{"formula": "BiGaO3", "sg": "R-3c, no. 167", "xc": "SevenNet-0 (machine-learned potential)", "formation energy per atom [eV atom⁻¹]": -1.49}